First-principles data

adsorbed HCl on unpassivated Si(100) with a p(2×2) buckled-dimer reconstruction, molecular adsorption, coverage 0.85 nm⁻²
functional: rev-vdW-DF2//r²SCAN+rVV10
remark: the same calculation in r2SCAN+rVV10 missed its lab check; at best metastable, as a reacted form is lower in r2SCAN+rVV10
adsorbate binding energy E_b (more negative = stronger binding): -0.40 eV

Y₃Al₅O₁₂ garnet, substitutional silicon on the yttrium site (SiY)
functional: r²SCAN with HSE06 band edges
remark: a charge may not be stable; the host's gap may be too narrow; this method missed its lab check
(0/1+) level relative to the valence band maximum: 4.56 eV
(0/1+) level's depth below the conduction band minimum: 1.70 eV
(1−/0) level relative to the valence band maximum: 4.74 eV
(1−/0) level's depth below the conduction band minimum: 1.51 eV

gas-phase dissociative ionization e⁻ + TeMe(vinyl) → TeMe + C2H3⁺ + 2 e⁻
functional: ωB97M-V//ωB97X-D3(BJ)
remark: not checked against measurements
0 K thermochemical threshold energy: 11.04 eV

clean anatase TiO₂(101) surface, ordered monolayer of the phosphonic acid C12H11O3P (R-PO(OH)2 → RPO3H* + H*, R = biphenyl-4-yl, H* on a surface anion), molecules packed at 5.17 per nm², 2 to a cell
functional: optB88-vdW on rev-vdW-DF2 geometries
remark: this kind of calculation missed its lab check; such changes were mostly too negative; not every molecule is bonded to the surface; protons moved, so the layer isn't quite the equation's product
Φ_coated − Φ_uncoated (step in E_vac at zero band bending): -1.77 eV

fluorite CoSi₂ Σ11 (113)[1-10] symmetric tilt boundary with Ti replacing Si, 2.13 solutes per nm² of boundary
functional: LAK + Landauer transport
remark: the same calculation in r2SCAN missed its lab check on pure metals' clean boundaries; may not be converged
increase in resistance-area product over the clean boundary: 0.72 fΩ m²
specific resistance (resistance × area): 2.79 fΩ m²
mean electron reflectivity: 68.9 %
ballistic Landauer conductance per unit area: 0.2474 ×10¹⁵ S/m²

TiN(100)-supported Au_3 cluster (bare support), lowest-energy non-flat-lying structure
functional: r²SCAN+rVV10
min. d(Au–Au), intracluster: 2.50 angstrom
nearest-neighbour distance to surface N: 2.10 angstrom
cluster charge by Bader (QTAIM) partitioning: -0.80 e
Hirshfeld-partitioned net spin moment on the supported cluster: 0.0 μ_B
adhesion energy of the cluster to the support, without cluster relaxation energy (positive = attractive): 4.25 eV

vacuum-separated ZrO₂ (110) slab containing 5 cation planes and constructed from the tetragonal structure (space group P42/nmc), indices defined for lattice constants 3.6, 3.6, 5.2 Å, nothing adsorbed, not allowed to lower its symmetry
functional: r²SCAN+rVV10
remark: not checked against measurements; keeps its phase only while its symmetry is held
surface stress σ_s parallel to the 5.08 Å side of the cell (+ tensile, − compressive): 3.95 N/m
transverse surface stress (90° to the 5.08 Å cell axis, tensile > 0): 5.34 N/m
shear surface stress abs(f_12) (axis 1 along the 5.08 Å lattice vector): 6.08 N/m

cubic Ta (elemental tantalum) (Im-3m), substitutional cobalt impurity (CoTa)
functional: PBEsol
remark: this method missed its lab check
one third of the trace of the isotropic elastic dipole tensor, Tr(P)/3 (positive if the defect expands the lattice): -9.9 eV

(0001)-oriented β-Si₃N₄ with 6.0 NH₂ and 6.0 NH surface species per nm², band of the bend of NH bonded to two Si (one mode per cell) at the reacting site before the step N-MoF5* + N2H4 → N-MoF4(NHNH2)* + HF (earlier: MoF6 binds at N-H and loses F as HF; one surface proton had also moved), supercell cross-section 1.5 nm²
functional: PBEsol
remark: not checked against measurements
absolute IR intensity A per cell (E-field perpendicular to the surface): 6.0 km/mol

gas-phase dissociation ReO2(NMe2) → ReO2 + NMe2
functional: ωB97M-V//ωB97X-D3(BJ)
remark: not checked against measurements
ΔE_diss(0 K): 4.45 eV

Ir(OH)₂(H₂O)₄²⁺ (aq), octahedral coordination, spin doublet
functional: ωB97M-V/SMD//B3LYP-D4 with no outer waters
IAO partial charge of Ir: 1.70 e
average net charge per water ligand from IAO population analysis: 0.25 e
average net charge per OH⁻ ligand from IAO population analysis: -0.36 e
most positive IAO partial charge among the hydrogen atoms: 0.461 e
spin population ρ_s(Ir): 0.68

gaseous GaCl2(OSiMe3), name: dichloro(trimethylsiloxo)gallium
functional: binary-encounter-Bethe (BEB) theory on Hartree-Fock orbitals with an ωB97M-V threshold
remark: not checked against measurements
Maxwell-averaged electron ionisation rate coefficient ⟨σv⟩ at T_e = 2 eV: 3.1e-16 m³/s
Maxwell-averaged electron ionisation rate coefficient ⟨σv⟩ at T_e = 3 eV: 3.1e-15 m³/s
Maxwell-averaged electron ionisation rate coefficient ⟨σv⟩ at T_e = 5 eV: 2.3e-14 m³/s
Maxwell-averaged electron ionisation rate coefficient ⟨σv⟩ at T_e = 10 eV: 1.4e-13 m³/s

isolated neutral Li–F atom pair, classical trajectories on the repulsive branch of the lowest potential curve found, at the stated c.m. energy
functional: scalar-relativistic Hartree-Fock
remark: not checked against measurements
transport cross section at 100 eV: 0.989 Å²
transport cross section at 300 eV: 0.395 Å²
transport cross section at 1000 eV: 0.135 Å²
transport cross section at 3000 eV: 0.0403 Å²

gaseous Ti(NEtMe)2⁺, doublet, rearranged, cation of: bis(ethylmethylamido)titanium
functional: ωB97X-D3(BJ)
q_Hirshfeld(Ti): 0.59 e
Ti Hirshfeld spin population: 1.00

isolated neutral N–Mg atom pair, lowest-lying state found, measured from the free-atom dissociation limit
functional: scalar-relativistic CCSD(T)
remark: not checked against measurements
pair potential V(r) at r = 0.7 Å: 82.33 eV
pair potential V(r) at r = 0.8 Å: 53.03 eV
pair potential V(r) at r = 0.9 Å: 35.76 eV
pair potential V(r) at r = 1 Å: 24.53 eV
pair potential V(r) at r = 1.1 Å: 16.68 eV
pair potential V(r) at r = 1.2 Å: 11.07 eV

amorphous HfO₂ with 6.7 OH/nm², MoO2Cl2 adsorbed on a full inhibitor layer of acetylacetone (enol) (bound by Hacac + OH* → C5H7O2* + H2O; 3.3 per nm²), simulation cell cross-section 1.19 nm²
functional: optB88-vdW//r²SCAN+rVV10
remark: not checked against measurements; one patch of a glass that a learned potential made
energy change on adsorption of the intact molecule (negative if bound): -0.77 eV